First-principles data

- WMnPd6 (P4/mmm): r2SCAN (remark: metallic, and in good metals electrons carry most of the heat) bulk over shear modulus 2.16, longitudinal sound speed 5.06 km/s, transverse sound speed 2.71 km/s, mean sound speed 3.02 km/s, Debye temperature 366 K, minimum lattice thermal conductivity 0.96 W/(m K)